Q: What does PBEsol give for Cu on the Ag site in Ca₂Pd₂Ag in C2/m (1/6 substitution) (remark: doubtful: it relaxed to a cell whose proportions differ from the given one's by over 8%)?
A: The substitutional energy is 0.21 eV.